Calculated properties

Task: estimate the HSE06 hybrid DFT result for hexagonal ordered Si0.5Sn0.5 (No. 187) ((0001) in-plane biaxial strain of +2%).
Answer: calculated lowest direct band-gap energy E_dir 0.431 eV

Q: What does GGA-PBEsol give for ZrTiZn4 (F-43m) (+2.25% biaxial strain in the (001) plane, other dimensions held)?
A: The DOS within ~0.2 eV of E_F is 0.715 states/eV per atom, the spin polarisation near the Fermi level is -23.82 %, the maximum atom-resolved spin moment is 1.158 μB, the total energy per atom referenced to zero strain is 12.69 meV/atom and the ⟨σ_∥⟩ (tension positive) is 5.589 GPa.

Task: estimate the GGA-PBEsol result for monoclinic Sc4SbTe4 (No. 12) (-3% uniaxial deformation along [001]).
Answer: minimum optical phonon frequency ω_min at the Γ point (imaginary modes negative) 62.45 cm⁻¹

Q: What does HSE06 hybrid DFT give for La6Sb3Se2S (C2/m) (+3% uniaxial strain along [010])?
A: The DOS within ~0.4 eV of E_F is 0.363 states/eV per atom, the total energy per atom referenced to zero strain is 11.99 meV/atom and the uniaxial tensile stress (negative in compression) is 3.855 GPa.